Computed values

substrate-free HfO2 film with a thickness of 8 cation layers, cut parallel to the (001) plane of the polar Pca21 crystal, c-axis polarization, per 26 Å² cell: 1 extra OH⁻ on the positive side, 1 extra H⁺ on the negative side
functional: r²SCAN+rVV10
remark: not checked against measurements
surface stress along the 5.01 Å cell edge (tensile positive): 2.08 N/m
surface stress perpendicular to the 5.01 Å cell edge (tensile positive): -0.44 N/m
shear surface stress along the 5.01 Å cell edge (absolute value): 2.67 N/m